First-principles data

formula  symmetry  system  theory  remark  result
tantalum hemicarbide  P-3m1  vacancy-mediated Cr diffusion, on the Ta sublattice, in a pair with one Ta vacancy  optB86b-vdW on r²SCAN geometries  the same calculation in r2SCAN missed its lab check  activation energy of diffusion at a fixed vacancy concentration 2.80 eV
Al2Sc  Fd-3m  substrate-free layer, 0.69 nm thick, parallel to the (100) plane, 7-layer slab, Al-terminated on both sides  RPBE on rescaled r²SCAN geometries  not checked against measurements; the relaxation wasn't fully converged  per-atom excess energy E_exc vs. bulk (0 K, extra atoms vs. Al metal) 0.401 eV/atom; 0 K surface excess energy per nominal area with a metallic Al reservoir for off-stoichiometric atoms 1.21 J m⁻²
Si–Si bond cleavage in the silicon cluster model SiH(OH)2-SiH3 by OH⁻ in the presence of N(CH3)4⁺ in aqueous solution  -  associative route in 1 M pre-associated etchant with 3 extra explicit solvent waters  r²SCAN-D4/SMD//B3LYP-D4  this method missed its lab check; rough, as its top isn't a saddle  Gibbs energy of activation at 25 °C taken as the largest increase from the reactants or any preceding minimum 48.8 kJ/mol; log10 of the reaction rate per bond in 1/s from the Eyring equation at 25 °C with the preassociated etchant complex at 1 M 4.3
BaZrO3 perovskite with 2 La on Ba sites and 1 barium vacancy per 8 f.u.  -  unstressed, most stable arrangement identified, Pm space group  HSE06 on r²SCAN+rVV10 geometries  not checked against measurements  calculated band gap E_g 5.08 eV
wurtzite AlN:Mg (6.25% of cation sites) with compensating N vacancies (2.08% of N sites)  -  zero stress, single Al45Mg3N47 SQS, homogeneous polarization switching via the nonpolar h-BN-like phase  DFT (PBEsol)  the same calculation in r2SCAN+rVV10 missed its lab check; real films switch at far lower fields  E_c,int from the path's maximum slope, forward direction 23.0 MV/cm; intrinsic coercive field for backward switching, from the steepest slope of the energy path 22.7 MV/cm
CH3N(CH3)CHCH2* dissociation to N(CH3)2* and CH2CH* on the mixed Ni/Si termination of NiSi(010) (b < a < c setting)  -  -  optB88-vdW//rev-vdW-DF2  not checked against measurements  Δ_rE for separately adsorbed species -0.34 eV
amorphous Hf2Si2O5N2  -  one Ar atom, at one cell's bottleneck, in a ring of 4 Hf, 1 Si and 5 O atoms, centred 1.85 Å from the nearest atom of the undisturbed glass, closest contact Ar to Hf 2.42 Å  r²SCAN+rVV10  a learned potential made the glass; bonds of the glass change  hop distance over the barrier 1.6 Å; maximum host-atom displacement between the endpoints of the migration step 2.8 Å; migration energy E_m for that individual jump from its shallower side, computed with coarser settings 0.52 eV; activation energy for that single hop out of the deeper well (coarser computational settings) 1.75 eV
wurtzite gallium nitride  -  defect pair of In on the Ga site and a vacant N site, most stable geometry for each charge state  DD-r²SCAN  not checked against measurements  Ω_rel at q = 0 4.2 Å3; biaxial strain coefficient of the formation energy, (001) plane, tensile strain positive, charge state q = 0 1 meV/%; dE_f/dε for uniaxial stress ∥ [100] (ε > 0 in tension, q = 0, min. over orientations) -7 meV/%; rate of change of the formation energy with uniaxial-stress tensile strain along [100], q = 0, highest value over orientations 15 meV/%